Relaxed structures from a DFT study of these cases:
- SiH2I2 adsorbed on a full inhibitor layer of (dimethylamino)trimethylsilane (bound by SiMe3(NMe2) + H* → SiC3H9* + C2H7N; 2.8 per nm²) on amorphous SiO2 with 4.1 OH per nm²
- the reaction O-H* + SiH2I2 → O-SiH2I* + HI at a full inhibitor layer of (dimethylamino)trimethylsilane (bound by SiMe3(NMe2) + H* → SiC3H9* + C2H7N; 2.8 per nm²) on amorphous SiO2 with 4.1 OH per nm²
- the reaction O-H* + SiH2I2 → O-SiHI2* + H2 at a full inhibitor layer of (dimethylamino)trimethylsilane (bound by SiMe3(NMe2) + H* → SiC3H9* + C2H7N; 2.8 per nm²) on amorphous SiO2 with 4.1 OH per nm²
- the reaction O-[C3H9Si]* + SiH2I2 → O-SiH2I* + [C3H9Si]I at a full inhibitor layer of (dimethylamino)trimethylsilane (bound by SiMe3(NMe2) + H* → SiC3H9* + C2H7N; 2.8 per nm²) on amorphous SiO2 with 4.1 OH per nm²
- SiH2I2 adsorbed on a full inhibitor layer of (dimethylamino)trimethylsilane (bound by SiMe3(NMe2) + H* → SiC3H9* + C2H7N; 2.8 per nm²), less one molecule per cell, on amorphous SiO2 with 4.1 OH per nm²
- the reaction O-H* + SiH2I2 → O-SiH2I* + HI at a full inhibitor layer of (dimethylamino)trimethylsilane (bound by SiMe3(NMe2) + H* → SiC3H9* + C2H7N; 2.8 per nm²), less one molecule per cell, on amorphous SiO2 with 4.1 OH per nm²
- the reaction O-H* + SiH2I2 → O-SiHI2* + H2 at a full inhibitor layer of (dimethylamino)trimethylsilane (bound by SiMe3(NMe2) + H* → SiC3H9* + C2H7N; 2.8 per nm²), less one molecule per cell, on amorphous SiO2 with 4.1 OH per nm²
- the reaction O-[C3H9Si]* + SiH2I2 → O-SiH2I* + [C3H9Si]I at a full inhibitor layer of (dimethylamino)trimethylsilane (bound by SiMe3(NMe2) + H* → SiC3H9* + C2H7N; 2.8 per nm²), less one molecule per cell, on amorphous SiO2 with 4.1 OH per nm²

They can include metastable forms and reference structures, such as a clean host or a free molecule. Learned potentials proposed many of the starting structures, and made any amorphous part.

A slab (C9H38I2O60Si33), relaxed in r2SCAN+rVV10 with the first 34 atoms held:
142
Lattice="12.0481 0 0 -0.1842 12.0409 0 0 0 27.5" pbc="T T F"
H 6.495 8.504 6
H 1.397 2.37 6.221
H 5.891 4.253 6.189
H 11.44 11.547 6.235
O 0.269 11.591 6.618
O 0.771 2.226 6.933
O 8.161 3.645 7.092
H 10.633 4.226 7.212
Si 6.606 3.958 7.436
Si 6.571 8.685 7.449
Si 0.771 0.764 7.654
O 7.192 10.182 7.743
H 2.94 4.14 7.884
Si 9.444 3.98 8.027
O 5.941 2.668 8.148
O 7.549 7.546 8.092
O 5.076 8.57 8.086
O 2.237 0.405 8.21
O 6.488 5.182 8.481
O 9.145 0.083 8.704
O 11.695 0.874 8.784
O 9.067 5.368 8.81
O 3.884 10.753 8.875
O 9.703 2.679 8.951
Si 7.654 6.183 8.968
Si 7.948 10.878 9
Si 3.326 0.06 9.347
Si 10.2 1.178 9.301
Si 4.285 9.267 9.312
O 8.806 9.659 9.647
O 2.968 8.441 9.835
O 6.863 11.426 10.101
O 5.329 9.28 10.562
O 2.308 11.819 10.685
Si 3.011 4.313 9.333
O 2.993 5.904 9.498
O 4.466 1.169 9.662
Si 5.358 2.52 9.661
O 4.378 3.753 9.985
O 1.798 3.617 10.155
O 7.311 6.476 10.51
Si 2.836 7.038 10.609
O 6.537 2.638 10.779
O 10.346 1.09 10.904
Si 9.211 9.492 11.21
O 1.4 6.796 11.349
O 10.692 10.052 11.445
O 11.751 3.277 11.567
O 4.122 7.055 11.613
O 9.056 3.188 11.74
Si 1.323 3.336 11.678
O 9.037 7.976 11.725
Si 7.117 11.49 11.714
Si 10.462 2.364 11.897
Si 7.701 7.08 11.949
Si 4.993 8.408 11.932
Si 7.608 2.465 11.983
Si 2.01 0.324 12.123
O 7.928 0.885 12.072
O 8.192 10.369 12.089
O 2.013 1.958 12.212
O 0.299 11.924 12.327
O 6.428 7.936 12.522
O 1.729 4.586 12.668
Si 11.401 10.695 12.747
O 5.89 11.269 12.744
Si 1.193 6.123 12.825
O 4.022 9.275 12.893
O 8.076 5.892 12.963
O 2.743 11.645 13.246
O 0.294 9.476 13.257
O 10.674 1.912 13.425
O 7.116 2.886 13.467
O 11.769 6.021 13.54
O 1.912 7.248 13.768
O 10.299 11.325 13.771
Si 3.384 10.326 13.951
H 9.858 3.847 14.053
Si 1.136 8.591 14.316
Si 5.951 11.369 14.391
Si 10.244 0.748 14.482
Si 8.588 5.685 14.487
H 4.448 3.368 14.652
O 9.297 4.246 14.723
O 6.162 0.88 14.796
Si 7.333 1.997 14.842
O 8.729 1.158 14.899
O 9.68 6.84 14.868
O 2.286 9.564 14.877
O 4.54 10.808 14.948
Si 11.269 6.626 14.986
O 7.156 10.531 15.024
H 4.761 5.043 15.095
O -0.005 8.026 15.321
H 6.588 5.353 15.371
C 4.5 4.059 15.499
O 7.369 5.894 15.518
O 11.188 0.767 15.752
H 3.487 4.164 15.896
H 9.566 8.94 15.942
H 1.766 2.342 15.976
O 7.04 2.899 16.136
O 11.643 5.69 16.273
H 0.391 3.362 16.42
H 6.514 7.838 16.376
H 9.919 10.565 16.525
Si 7.496 10.099 16.606
H 1.69 11.495 16.554
C 9.299 9.682 16.691
C 1.038 2.553 16.766
H 4.462 1.148 16.927
Si 5.602 3.367 16.852
H 5.336 9.007 17.004
Si 0.038 1.024 17.111
C 6.38 8.683 17.053
H 0.397 10.665 17.422
C 0.966 11.597 17.364
H 7.86 0.396 17.47
C 4.709 1.938 17.639
H 1.583 2.909 17.641
Si 0.102 6.27 17.72
I 2.52 6.618 17.693
H 8.675 6.689 17.691
H 9.549 9.278 17.676
C 7.122 11.532 17.732
H 6.057 11.765 17.716
H 6.383 5.549 17.785
H 11.515 7.562 18.02
H 3.775 2.312 18.067
H 6.577 8.331 18.069
C 6.02 4.599 18.177
H 10.152 1.961 18.342
H 1.532 11.698 18.295
H 8.934 6.549 18.374
C 10.877 1.164 18.517
H 5.292 1.506 18.454
H 10.327 0.224 18.614
H 6.8 4.191 18.826
H 5.142 4.794 18.798
H 7.383 11.269 18.761
H 11.374 1.359 19.469
I 11.544 4.743 19.509

A slab (C9H36I2O60Si33), relaxed in r2SCAN+rVV10 with the first 34 atoms held:
140
Lattice="12.0481 0 0 -0.1842 12.0409 0 0 0 27.5" pbc="T T F"
H 6.495 8.504 6
H 1.397 2.37 6.221
H 5.891 4.253 6.189
H 11.44 11.547 6.235
O 0.269 11.591 6.618
O 0.771 2.226 6.933
O 8.161 3.645 7.092
H 10.633 4.226 7.212
Si 6.606 3.958 7.436
Si 6.571 8.685 7.449
Si 0.771 0.764 7.654
O 7.192 10.182 7.743
H 2.94 4.14 7.884
Si 9.444 3.98 8.027
O 5.941 2.668 8.148
O 7.549 7.546 8.092
O 5.076 8.57 8.086
O 2.237 0.405 8.21
O 6.488 5.182 8.481
O 9.145 0.083 8.704
O 11.695 0.874 8.784
O 9.067 5.368 8.81
O 3.884 10.753 8.875
O 9.703 2.679 8.951
Si 7.654 6.183 8.968
Si 7.948 10.878 9
Si 3.326 0.06 9.347
Si 10.2 1.178 9.301
Si 4.285 9.267 9.312
O 8.806 9.659 9.647
O 2.968 8.441 9.835
O 6.863 11.426 10.101
O 5.329 9.28 10.562
O 2.308 11.819 10.685
Si 3.015 4.306 9.334
O 2.999 5.899 9.494
O 4.471 1.167 9.665
Si 5.365 2.518 9.665
O 4.384 3.751 9.988
O 1.804 3.606 10.157
O 7.295 6.48 10.506
Si 2.842 7.034 10.603
O 6.55 2.64 10.783
O 10.337 1.08 10.902
Si 9.212 9.482 11.209
O 1.409 6.793 11.341
O 10.698 10.023 11.452
O 11.756 3.256 11.572
O 4.127 7.052 11.607
Si 1.326 3.323 11.681
O 9.026 7.967 11.72
Si 7.115 11.476 11.716
O 9.072 3.169 11.804
Si 10.483 2.33 11.921
Si 7.677 7.093 11.943
Si 4.982 8.413 11.93
Si 7.608 2.447 11.997
Si 2.003 0.309 12.126
O 7.925 0.871 12.071
O 8.199 10.364 12.089
O 2.006 1.941 12.217
O 0.297 11.889 12.322
O 6.419 7.96 12.523
O 1.736 4.575 12.662
Si 1.202 6.113 12.812
Si 11.413 10.654 12.757
O 5.895 11.252 12.754
O 4.002 9.272 12.886
O 8.012 5.908 12.97
O 0.309 9.434 13.258
O 2.729 11.631 13.254
O 10.714 1.836 13.426
O 7.118 2.858 13.485
O 11.766 6.034 13.492
H 9.443 3.857 13.77
O 1.933 7.216 13.772
O 10.324 11.268 13.803
Si 3.37 10.313 13.957
Si 1.148 8.552 14.325
Si 5.945 11.344 14.403
Si 10.262 0.701 14.496
Si 8.565 5.736 14.483
H 5.071 4.231 14.649
O 9.318 4.304 14.613
O 6.166 0.854 14.819
O 9.68 6.875 14.836
O 8.738 1.114 14.879
Si 7.346 1.957 14.854
Si 11.261 6.601 14.946
O 2.287 9.536 14.889
O 7.13 10.487 15.048
O 4.526 10.796 14.951
O 0.015 7.975 15.331
H 6.536 5.556 15.364
O 7.385 5.967 15.553
H 3.692 4.013 15.706
C 4.72 4.383 15.676
O 11.18 0.737 15.785
H 4.647 5.46 15.865
H 9.444 8.785 16.107
O 7.115 2.862 16.154
O 11.585 5.617 16.208
H 1.779 2.275 16.363
H 6.441 7.817 16.496
H 9.866 10.445 16.522
Si 7.423 10.08 16.648
H 1.631 11.398 16.634
H 0.341 3.248 16.685
C 9.211 9.61 16.778
H 4.431 1.355 16.917
Si 5.77 3.456 16.943
H 5.238 9.012 17.025
C 0.956 2.431 17.067
C 6.279 8.695 17.122
Si 11.993 0.878 17.211
H 0.288 10.501 17.346
C 0.859 11.431 17.406
H 7.813 0.396 17.461
C 4.735 2.091 17.665
Si 11.867 6.131 17.734
C 7.048 11.551 17.725
H 5.989 11.806 17.661
H 9.446 9.298 17.799
H 11.322 7.481 17.947
H 1.384 2.743 18.021
H 6.974 5.378 17.95
H 3.829 2.536 18.086
I 2.223 6.244 18.13
H 6.445 8.398 18.162
C 6.374 4.545 18.318
H 9.948 1.662 18.366
H 1.366 11.447 18.375
H 5.255 1.573 18.472
C 10.721 0.917 18.568
H 10.05 11.983 18.651
H 7.264 11.311 18.77
H 5.529 4.949 18.882
H 6.987 3.965 19.012
I 10.745 4.667 19.312
H 11.17 1.15 19.536

A slab (C9H36O60Si32), relaxed in r2SCAN+rVV10 with the first 34 atoms held:
137
Lattice="12.0481 0 0 -0.1842 12.0409 0 0 0 27.5" pbc="T T F"
H 6.495 8.504 6
H 1.397 2.37 6.221
H 5.891 4.253 6.189
H 11.44 11.547 6.235
O 0.269 11.591 6.618
O 0.771 2.226 6.933
O 8.161 3.645 7.092
H 10.633 4.226 7.212
Si 6.606 3.958 7.436
Si 6.571 8.685 7.449
Si 0.771 0.764 7.654
O 7.192 10.182 7.743
H 2.94 4.14 7.884
Si 9.444 3.98 8.027
O 5.941 2.668 8.148
O 7.549 7.546 8.092
O 5.076 8.57 8.086
O 2.237 0.405 8.21
O 6.488 5.182 8.481
O 9.145 0.083 8.704
O 11.695 0.874 8.784
O 9.067 5.368 8.81
O 3.884 10.753 8.875
O 9.703 2.679 8.951
Si 7.654 6.183 8.968
Si 7.948 10.878 9
Si 3.326 0.06 9.347
Si 10.2 1.178 9.301
Si 4.285 9.267 9.312
O 8.806 9.659 9.647
O 2.968 8.441 9.835
O 6.863 11.426 10.101
O 5.329 9.28 10.562
O 2.308 11.819 10.685
Si 3.024 4.303 9.328
O 3.057 5.898 9.449
O 4.475 1.159 9.662
Si 5.363 2.511 9.658
O 4.382 3.736 9.996
O 1.804 3.621 10.152
O 7.31 6.462 10.518
Si 2.867 7.018 10.567
O 6.563 2.631 10.755
O 10.329 1.073 10.905
O 1.416 6.765 11.247
Si 9.198 9.484 11.22
O 10.671 10.039 11.517
O 11.748 3.242 11.553
O 4.139 7.038 11.585
Si 1.319 3.32 11.67
O 9.018 7.967 11.724
Si 7.097 11.477 11.715
O 9.064 3.163 11.816
Si 10.48 2.322 11.921
Si 4.977 8.405 11.925
Si 7.594 2.443 11.983
Si 7.672 7.092 11.957
Si 1.993 0.289 12.131
O 7.915 0.87 12.078
O 8.169 10.357 12.094
O 1.986 1.926 12.2
O 0.299 11.847 12.373
O 6.414 7.968 12.519
O 1.704 4.58 12.647
Si 1.178 6.132 12.726
O 5.859 11.277 12.737
Si 11.367 10.658 12.841
O 3.993 9.258 12.88
O 7.981 5.946 13.034
O 11.714 6.141 13.312
O 2.727 11.608 13.255
O 10.709 1.85 13.436
O 7.056 2.883 13.446
O 0.175 9.416 13.428
H 9.385 3.839 13.61
O 1.927 7.228 13.678
O 10.29 11.328 13.87
Si 3.355 10.281 13.96
Si 1.123 8.488 14.363
Si 5.914 11.358 14.386
Si 10.19 0.766 14.53
O 9.392 4.248 14.485
Si 8.612 5.687 14.5
H 4.118 3.379 14.712
O 6.091 0.873 14.806
Si 7.247 1.998 14.821
O 9.724 6.821 14.849
O 8.656 1.194 14.859
H 1.915 1.427 14.912
Si 11.306 6.48 14.881
O 2.274 9.494 14.886
H 4.985 4.902 14.962
O 7.149 10.551 14.994
O 4.52 10.765 14.95
H 1.039 2.948 15.15
O 0.116 7.766 15.411
C 4.42 4.112 15.464
H 9.637 9.072 15.649
C 1.5 2.101 15.665
H 11.146 4.459 15.666
O 7.509 5.663 15.667
O 10.991 0.879 15.9
H 3.509 4.562 15.868
O 11.681 5.241 15.855
H 7.355 4.751 15.966
O 6.942 2.943 16.099
H 2.338 2.493 16.242
H 6.585 7.767 16.252
C 9.359 9.628 16.542
Si 7.552 10.04 16.538
H 9.975 10.528 16.59
H 1.082 10.987 16.553
Si 0.304 1.218 16.779
Si 5.454 3.352 16.811
H 4.413 1.079 16.884
C 6.465 8.593 16.955
H 5.415 8.897 16.953
H 9.606 9.006 17.406
C 0.835 11.654 17.382
H 7.936 0.301 17.471
C 4.658 1.867 17.597
C 7.206 11.431 17.729
H 6.194 5.537 17.768
H 6.14 11.663 17.755
H 11.495 3.275 17.882
H 1.757 11.829 17.943
H 6.702 8.21 17.951
H 0.139 11.127 18.04
H 3.734 2.183 18.091
C 11.832 2.288 18.208
C 5.849 4.577 18.153
H 5.308 1.451 18.369
H 4.948 4.76 18.743
H 7.502 11.141 18.741
H 11.019 1.82 18.767
H 6.611 4.183 18.83
H 0.617 2.44 18.899

A slab (C9H38I2O60Si33), relaxed in r2SCAN+rVV10 with the first 34 atoms held:
142
Lattice="12.0481 0 0 -0.1842 12.0409 0 0 0 27.5" pbc="T T F"
H 6.495 8.504 6
H 1.397 2.37 6.221
H 5.891 4.253 6.189
H 11.44 11.547 6.235
O 0.269 11.591 6.618
O 0.771 2.226 6.933
O 8.161 3.645 7.092
H 10.633 4.226 7.212
Si 6.606 3.958 7.436
Si 6.571 8.685 7.449
Si 0.771 0.764 7.654
O 7.192 10.182 7.743
H 2.94 4.14 7.884
Si 9.444 3.98 8.027
O 5.941 2.668 8.148
O 7.549 7.546 8.092
O 5.076 8.57 8.086
O 2.237 0.405 8.21
O 6.488 5.182 8.481
O 9.145 0.083 8.704
O 11.695 0.874 8.784
O 9.067 5.368 8.81
O 3.884 10.753 8.875
O 9.703 2.679 8.951
Si 7.654 6.183 8.968
Si 7.948 10.878 9
Si 3.326 0.06 9.347
Si 10.2 1.178 9.301
Si 4.285 9.267 9.312
O 8.806 9.659 9.647
O 2.968 8.441 9.835
O 6.863 11.426 10.101
O 5.329 9.28 10.562
O 2.308 11.819 10.685
Si 3.017 4.302 9.329
O 3.042 5.897 9.462
O 4.478 1.16 9.664
Si 5.366 2.515 9.667
O 4.376 3.736 9.994
O 1.793 3.617 10.147
O 7.294 6.468 10.508
Si 2.86 7.022 10.576
O 6.546 2.65 10.796
O 10.328 1.075 10.904
Si 9.184 9.486 11.222
O 1.412 6.77 11.266
O 10.669 10.012 11.503
O 11.736 3.235 11.565
O 4.131 7.045 11.594
Si 1.305 3.31 11.662
O 9.01 7.969 11.72
Si 7.091 11.494 11.716
Si 10.476 2.307 11.942
O 9.069 3.164 11.858
Si 7.67 7.087 11.944
Si 4.983 8.402 11.927
Si 7.596 2.446 12.014
Si 1.981 0.282 12.122
O 7.937 0.877 12.052
O 8.153 10.36 12.097
O 1.973 1.916 12.186
O 0.287 11.83 12.334
O 6.417 7.955 12.523
O 1.687 4.564 12.647
Si 1.163 6.112 12.733
O 5.842 11.368 12.74
Si 11.41 10.602 12.809
O 4.025 9.269 12.894
O 8.021 5.916 12.978
O 11.691 6.141 13.312
O 0.257 9.366 13.348
O 2.688 11.586 13.25
O 10.733 1.793 13.442
O 7.108 2.842 13.515
H 9.275 3.828 13.728
O 1.936 7.166 13.71
O 10.366 11.23 13.89
Si 3.346 10.282 13.96
Si 1.145 8.452 14.353
Si 5.879 11.421 14.392
Si 10.253 0.671 14.522
H 1.275 1.642 14.52
Si 8.535 5.74 14.496
O 9.304 4.292 14.577
O 8.698 1.02 14.794
O 6.109 0.913 14.906
Si 7.357 1.929 14.864
Si 11.286 6.477 14.883
O 9.698 6.808 14.902
O 2.295 9.453 14.884
O 4.475 10.843 14.945
O 7.085 10.547 14.964
H 3.372 4.3 15.278
O 7.227 5.878 15.414
O 0.09 7.778 15.389
C 1.574 1.859 15.545
H 5.12 4.434 15.532
H 2.622 1.572 15.645
H 1.504 2.944 15.666
H 11.155 4.451 15.681
H 4.093 5.856 15.71
H 6.042 7.909 15.749
O 11.032 0.82 15.905
C 4.148 4.779 15.884
O 11.687 5.239 15.852
H 9.387 8.906 15.94
O 7.373 2.813 16.218
H 7.242 5.926 16.374
H 0.828 10.654 16.36
Si 7.221 9.944 16.522
C 6.024 8.534 16.643
Si 0.419 0.987 16.725
H 9.854 2.775 16.829
H 5.012 8.926 16.764
C 9.008 9.512 16.762
H 9.61 10.423 16.816
C 0.799 11.33 17.213
Si 8.546 3.273 17.269
H 8.556 4.739 17.42
H 6.227 7.897 17.504
H 7.524 0.123 17.613
H 5.039 2.201 17.643
H 1.438 4.729 17.646
H 1.802 11.348 17.647
H 5.671 11.58 17.574
H 3.286 1.974 17.676
Si 3.872 4.376 17.677
H 9.163 8.957 17.691
C 6.712 11.277 17.714
H 11.888 3.029 18.039
H 0.119 10.902 17.953
C 4.107 2.572 18.075
H 2.273 6.161 18.236
C 0.119 1.996 18.256
C 2.258 5.071 18.283
H 6.818 10.931 18.746
H 11.379 1.555 18.869
H 1.03 2.026 18.861
I 5.645 5.523 19.025
H 4.149 2.417 19.155
H 2.048 4.777 19.312
I 8.211 2.367 19.511

A slab (C6H29IO60Si32), relaxed in r2SCAN+rVV10 with the first 34 atoms held:
128
Lattice="12.0481 0 0 -0.1842 12.0409 0 0 0 27.5" pbc="T T F"
H 6.495 8.504 6
H 1.397 2.37 6.221
H 5.891 4.253 6.189
H 11.44 11.547 6.235
O 0.269 11.591 6.618
O 0.771 2.226 6.933
O 8.161 3.645 7.092
H 10.633 4.226 7.212
Si 6.606 3.958 7.436
Si 6.571 8.685 7.449
Si 0.771 0.764 7.654
O 7.192 10.182 7.743
H 2.94 4.14 7.884
Si 9.444 3.98 8.027
O 5.941 2.668 8.148
O 7.549 7.546 8.092
O 5.076 8.57 8.086
O 2.237 0.405 8.21
O 6.488 5.182 8.481
O 9.145 0.083 8.704
O 11.695 0.874 8.784
O 9.067 5.368 8.81
O 3.884 10.753 8.875
O 9.703 2.679 8.951
Si 7.654 6.183 8.968
Si 7.948 10.878 9
Si 3.326 0.06 9.347
Si 10.2 1.178 9.301
Si 4.285 9.267 9.312
O 8.806 9.659 9.647
O 2.968 8.441 9.835
O 6.863 11.426 10.101
O 5.329 9.28 10.562
O 2.308 11.819 10.685
Si 3.025 4.3 9.328
O 3.048 5.896 9.453
O 4.474 1.161 9.662
Si 5.364 2.511 9.658
O 4.386 3.74 9.994
O 1.81 3.609 10.15
O 7.31 6.454 10.522
Si 2.862 7.019 10.567
O 6.567 2.63 10.75
O 10.335 1.08 10.904
O 1.408 6.773 11.245
Si 9.189 9.48 11.223
O 11.749 3.251 11.549
O 10.662 10.03 11.523
O 4.131 7.038 11.589
Si 1.319 3.317 11.669
O 9.008 7.963 11.729
Si 7.098 11.484 11.712
O 9.07 3.174 11.81
Si 10.482 2.332 11.92
Si 4.972 8.403 11.923
Si 7.606 2.443 11.971
Si 7.664 7.085 11.963
Si 1.988 0.29 12.129
O 7.934 0.87 12.061
O 8.156 10.352 12.097
O 1.978 1.925 12.21
O 0.295 11.841 12.357
O 6.407 7.966 12.524
O 1.704 4.584 12.637
Si 1.171 6.131 12.72
O 5.85 11.31 12.727
Si 11.377 10.646 12.836
O 3.998 9.257 12.886
O 7.96 5.953 13.061
O 2.717 11.598 13.249
O 11.708 6.14 13.309
O 10.716 1.855 13.433
O 7.077 2.868 13.438
O 0.195 9.405 13.411
H 9.321 3.862 13.7
O 1.928 7.217 13.679
O 10.319 11.313 13.885
Si 3.348 10.28 13.96
Si 1.129 8.48 14.363
Si 5.894 11.39 14.373
Si 10.222 0.759 14.528
Si 8.571 5.729 14.543
O 9.293 4.267 14.576
O 6.097 0.893 14.822
O 8.676 1.147 14.839
Si 7.289 1.982 14.803
O 9.727 6.837 14.848
Si 11.305 6.477 14.88
O 2.274 9.489 14.893
O 4.51 10.781 14.944
O 7.123 10.561 14.979
H 2.034 1.012 15.142
I 4.274 4.67 15.174
H 1.459 2.663 15.409
O 0.113 7.767 15.407
H 11.114 4.461 15.689
O 7.481 5.766 15.727
O 11.024 0.902 15.891
C 1.709 1.722 15.906
O 11.668 5.236 15.852
H 7.029 6.587 15.943
H 6.021 8.114 15.873
H 9.488 8.913 15.904
O 7.083 2.924 16.092
H 2.573 1.919 16.546
Si 7.395 10.056 16.544
H 9.811 10.499 16.606
C 9.184 9.608 16.686
Si 5.764 3.586 16.799
C 6.241 8.607 16.828
H 0.65 10.696 16.819
Si 0.283 1.069 16.897
H 5.275 8.948 17.206
H 4.962 2.505 17.416
H 6.636 7.88 17.543
H 7.805 0.266 17.555
C 0.481 11.434 17.606
H 5.934 11.774 17.592
H 9.395 9.14 17.651
C 6.968 11.444 17.713
H 11.683 3.269 17.839
H 6.191 4.563 17.814
C 11.838 2.263 18.234
H 11.717 11.067 18.238
H 1.386 11.472 18.217
H 10.915 1.945 18.725
H 7.093 11.121 18.75
H 0.569 2.33 18.997
